chalcopyrite copper indium telluride
functional: r²SCAN with spin-orbit coupling
share of the conduction edge's spins on one axis in r2SCAN: 50 %
overall share of the conduction edge's spins on one axis in r2SCAN: 50 %
valley splitting of the valence edge in r2SCAN: 0.000 meV

tetragonal ZnAl2Te4 (zinc aluminum telluride) (I-4)
functional: r²SCAN with spin-orbit coupling
share of the conduction edge's spins on one axis in r2SCAN: 50 %
valley splitting of the valence edge in r2SCAN: 0.000 meV